1. Ag1 As2 Ga3 Se2 (P-4m2): r²SCAN+rVV10 mass per unit volume 5.51 g/cm^3, decomposition energy (negative if stable) 18 meV atom⁻¹, cohesion energy 3.43 eV per atom
2. ordered Hf0.5Ti0.5O2 (P-42_1m): DFT-r2SCAN mass per unit volume 7.01 g/cm^3, cohesion energy 7.25 eV per atom [experiment: Hf0.5Ti0.5O2 (Pbcn): density 7.21 g/cm³]